First-principles data

YGaSc4N6 (P2/c), 2 + 2 superlattice
functional: MACE-MPA-0 (machine-learned potential)
shear modulus (Hill average): 110.1 GPa
Young's modulus (Hill average): 272.9 GPa
Poisson's ratio (Hill average): 0.240
longitudinal speed of sound in a polycrystal: 8.063 km/s
transverse speed of sound in a polycrystal: 4.718 km/s
elastic Debye temperature: 683.7 K